First-principles data

HSE06 on r²SCAN geometries run on InGaZnO4 in the amorphous state, Ga atom (bonded to 4 O; 3.47 Å from the defect) at an O vacancy (charge 0; the missing O was bonded to 2 In and 1 Ga; nearest metals In at 1.9 Å, In at 1.9 Å, Ga at 3.0 Å, In at 3.1 Å and Ga at 3.5 Å) (remark: such values missed their lab check; a learned potential made the glass) finished: C_Q (e²qQ/h) of ⁷¹Ga = 16.5 MHz